Task: estimate the r2SCAN on HSE06 geometries result for Sc_Al-Ca_Al in aluminum nitride (AlN) (charge +1, spin 1, about Cs symmetry, nucleus: N with 3 Al at 1.90 to 1.94 Å and 1 Ca at 2.22 Å, with the most spin, mean of 2 alike) (remark: in a test radical the isotropic part was over 25% off the all-electron value).
Answer: ¹⁴N isotropic hyperfine coupling constant 21.1 MHz and axial part b of the ¹⁴N hyperfine interaction (A∥ = a_iso + 2b) 16.8 MHz